First-principles data

We ran DFT (r2SCAN) on the (112) facet of B4 Ta1 W3 (Cm) (remark: on the TaWB2 side of (112), N next to Ta, H to B and Ta) and found that its dissociation barrier of adsorbed NH$_3$ (r2SCAN) is 1.32 eV, its r2SCAN TS energy for NH$_3$ dissociation relative to the gas-phase molecule and clean surface is -0.12 eV and its r2SCAN final-state (FS) energy of NH$_3$ split into neighbouring adsorbates is -0.98 eV. We ran DFT (r2SCAN) on the (110) facet of Fe1 Mn3 (Pmmm) (remark: on (110), N next to Fe and Mn, H to Fe) and found that its dissociation barrier of adsorbed NH$_3$ (r2SCAN) is 0.83 eV, its dissociative adsorption barrier of gas-phase NH$_3$ (r2SCAN) is 0.05 eV and its r2SCAN TS energy for NH$_3$ dissociation relative to the gas-phase molecule and clean surface is 0.05 eV. When the (011) facet of Ca2 Ga1 Zn1 (Pmc2$_1$) is calculated with DFT (r2SCAN) (remark: on the second side of (011), N next to Ca, H to Ca and Ga), the dissociation barrier of adsorbed NH$_3$ (r2SCAN) is 0.75 eV, the r2SCAN TS energy for NH$_3$ dissociation relative to the gas-phase molecule and clean surface is -0.11 eV and the r2SCAN final-state (FS) energy of NH$_3$ split into neighbouring adsorbates is -1.66 eV. We ran DFT (r2SCAN) on the (100) facet of Ca4 O2 Pb1 Si1 Sr2 (I4/mmm) (remark: on (100), N next to Ca, H to O and Sr) and found that its dissociation barrier of adsorbed NH$_3$ (r2SCAN) is 0.33 eV and its r2SCAN TS energy for NH$_3$ dissociation relative to the gas-phase molecule and clean surface is -0.45 eV. When the (100) facet of C1 O1 Y2 (I4$_1$/amd) is calculated with DFT (r2SCAN) (remark: on (100), N next to Y, H to C and Y), the dissociation barrier of adsorbed NH$_3$ (r2SCAN) is 0.41 eV and the r2SCAN TS energy for NH$_3$ dissociation relative to the gas-phase molecule and clean surface is -0.34 eV. When the (0001) facet of D019 WCo$_3$ (P6$_3$/mmc) is calculated with DFT (r2SCAN) (remark: on (0001), N next to Co and W, H to Co), the dissociation barrier of adsorbed NH$_3$ (r2SCAN) is 1.04 eV and the r2SCAN TS energy for NH$_3$ dissociation relative to the gas-phase molecule and clean surface is -0.05 eV. When the (101) facet of C3 Hf1 N1 Ti3 (Pm) is calculated with DFT (r2SCAN) (remark: on the HfTi3C2N2 side of (101), N next to Hf, H to C and Hf), the dissociation barrier of adsorbed NH$_3$ (r2SCAN) is 0.79 eV and the r2SCAN TS energy for NH$_3$ dissociation relative to the gas-phase molecule and clean surface is -0.14 eV. When the (110) facet of Heusler Co$_2$ZrSn is calculated with DFT (r2SCAN) (remark: on (110), N next to Co and Zr, H to Co), the dissociation barrier of adsorbed NH$_3$ (r2SCAN) is 0.74 eV and the r2SCAN TS energy for NH$_3$ dissociation relative to the gas-phase molecule and clean surface is -0.42 eV. When the (101) facet of Hf1 Ni14 Si1 (P4/mmm) is calculated with DFT (r2SCAN) (remark: on the HfNi7 side of (101), N next to Hf, H to Hf and Ni), the dissociation barrier of adsorbed NH$_3$ (r2SCAN) is 0.74 eV and the r2SCAN TS energy for NH$_3$ dissociation relative to the gas-phase molecule and clean surface is -0.65 eV. When the (010) facet of Al3 Fe3 Si2 (P1) is calculated with DFT (r2SCAN) (remark: on the Al side of (010), N next to Al and Fe, H to Fe), the dissociation barrier of adsorbed NH$_3$ (r2SCAN) is 1.01 eV, the r2SCAN final-state (FS) energy of NH$_3$ split into neighbouring adsorbates is -1.27 eV and the r2SCAN TS energy for NH$_3$ dissociation relative to the gas-phase molecule and clean surface is -0.03 eV. We ran DFT (r2SCAN) on the (10-12) facet of C1 Sc2 Se1 (P6$_3$/mmc) (remark: on (10−12), N next to Sc, H to C and Sc) and found that its dissociation barrier of adsorbed NH$_3$ (r2SCAN) is 0.62 eV and its r2SCAN TS energy for NH$_3$ dissociation relative to the gas-phase molecule and clean surface is -0.76 eV. We ran DFT (r2SCAN) on the (10-12) surface of Eu2HfN3 (P-3m1) (remark: on (10−12), N next to Eu, H to Eu and N) and found that its dissociation barrier of adsorbed NH$_3$ (r2SCAN) is 0.31 eV. We ran DFT (r2SCAN) on the (010) facet of H1 Np2 P2 (Ibam) (remark: on (010), N next to Np, H to Np and P) and found that its dissociation barrier of adsorbed NH$_3$ (r2SCAN) is 1.26 eV, its dissociative adsorption barrier of gas-phase NH$_3$ (r2SCAN) is 0.47 eV and its r2SCAN TS energy for NH$_3$ dissociation relative to the gas-phase molecule and clean surface is 0.47 eV. When the (210) surface of ZrCoAs (Pnma) is calculated with DFT (r2SCAN) (remark: on (210), N next to Zr, H to Co and Zr), the dissociation barrier of adsorbed NH$_3$ (r2SCAN) is 0.97 eV, the r2SCAN TS energy for NH$_3$ dissociation relative to the gas-phase molecule and clean surface is -0.29 eV and the r2SCAN final-state (FS) energy of NH$_3$ split into neighbouring adsorbates is -1.79 eV. When the (100) facet of Bi3 O1 Sr5 (I4/mcm) is calculated with DFT (r2SCAN) (remark: on (100), N next to Sr, H to Bi and Sr), the dissociation barrier of adsorbed NH$_3$ (r2SCAN) is 1.01 eV, the dissociative adsorption barrier of gas-phase NH$_3$ (r2SCAN) is 0.13 eV, the r2SCAN final-state (FS) energy of NH$_3$ split into neighbouring adsorbates is -1.19 eV and the r2SCAN TS energy for NH$_3$ dissociation relative to the gas-phase molecule and clean surface is 0.13 eV. We ran DFT (r2SCAN) on the (01-18) facet of C1 Hf1 N1 Ti1 (R-3m) (remark: on (01−18), N next to Hf, H to C and Hf) and found that its dissociation barrier of adsorbed NH$_3$ (r2SCAN) is 0.81 eV and its r2SCAN TS energy for NH$_3$ dissociation relative to the gas-phase molecule and clean surface is -0.12 eV.